We ran r²SCAN on scheelite-type CaMoO4 ((100) in-plane biaxial strain of -0.8%) and found that its strain energy is 0.930 meV per atom and its average in-plane stress (σxx + σyy)/2 (tensile > 0) is -1.136 GPa.
We ran rev-vdW-DF2+U+SOC on CaCr2S4 (calcium chromium sulfide) (P2/m) (all spins aligned parallel) and found that its magnetic moment is 0.86 μB/atom.
When Fe3Ru4Si (iron ruthenium silicide) (I4/mmm) is calculated with GGA-PBEsol, the mean atomic volume is 12.4 Å³ per atom.
We ran HSE06+D3(BJ) on C4MnNSe5 (C2/c) and found that its electron band mass is 1.50 m_0.